Simulation summary

Within HSE06 on r2SCAN+rVV10 geometries, a rutile TiO2 supercell (8 formula units) with 1 Zr substituting for Ti ((001) film at -2% biaxial strain, space group C2/m) (remark: not checked against measurements) is found to have a calculated E_g of 3.56 eV. Within HSE06 + Boltzmann transport with a constant mean free path, Pd2As in Cmc21 (r2SCAN structure, axes a < c < b) (remark: the same calculation in r2SCAN missed its lab check) is found to have an ordinary R_H (B ∥ a, B → 0, 295 K) of -11.9 ×10⁻¹⁰ m³/C, an ordinary Hall effect (OHE) coefficient in a weak b-axis magnetic field at 295 K (negative for electrons) of 0.475 ×10⁻¹⁰ m³/C, an initial slope dρ_H/dB of the ordinary Hall resistivity at 295 K for B ∥ c (negative if electron-like) of 2.42 ×10⁻¹⁰ m³/C and an orientationally averaged weak-field ordinary Hall coefficient at 295 K of -3.01 ×10⁻¹⁰ m³/C.